Computed values

| formula | system | functional | remark | result |
|---|---|---|---|---|
| AlN(10-10) (clean surface) | surface Al atom (bonded to 3 N, and to N of the adsorbate; 0.1 Å above the adsorbate-free surface's top heavy atom) beside reacted HfCp(NMe2)3 (split into C9H17HfN2 (on Al and N) and C2H6N (on Al)), surface coverage 0.59 nm⁻² | PBEsol ΔSCF on r2SCAN+rVV10 geometries | its lab check passed, but had no case like this; other products may be lower | Al 2p3/2 CLS relative to the substrate component -0.27 eV |
| clean a-Al2O3 slab | surface Al atom (bonded to 5 O, and to O of the adsorbate; 0.9 Å below the adsorbate-free surface's top heavy atom) beside intact adsorbed acetylacetone (enol), surface coverage 0.90 nm⁻² | r2SCAN ΔSCF on r2SCAN+rVV10 geometries | one small patch, and a learned potential made the glass; at best metastable, as a reacted form is lower | Al 2p3/2 CLS relative to the substrate component 0.23 eV; initial-state contribution to the Al 2p3/2 core-level shift relative to the substrate peak 0.12 eV; final-state (screening) contribution to the Al 2p3/2 binding energy shift from the substrate line 0.11 eV |